Computed values

PBEsol run on MgY2Sc (space group P4mm), (110) surface, 7.4 Å film finished: calculated VBM–CBM gap = 0.0 eV
HSE06 run on YRuRhSn (space group F-43m) finished: calculated VBM–CBM gap = 0.0 eV
HISS run on Sc4RuPd2Zn (space group C2/m) finished: calculated VBM–CBM gap = 0.0 eV
HSE06 run on Hf2NiSi3 (space group Fmmm) finished: calculated VBM–CBM gap = 0.0 eV
HISS run on PbSnSe2 (100) surface (space group Cmmm), slab thickness = 10.6 Å finished: calculated VBM–CBM gap = 0.0 eV
HISS run on YCuS2 (space group P212121), (001) surface, 12.4 Å film finished: calculated VBM–CBM gap = 2.6 eV
PBEsol+DMFT run on CoPt8 (100) surface (space group I4/mmm), slab thickness = 12.4 Å finished: calculated VBM–CBM gap = 0.0 eV
HSE03+SOC run on CaCuSb (11-20) surface (space group P6_3/mmc), slab thickness = 4.4 Å finished: calculated VBM–CBM gap = 1.4 eV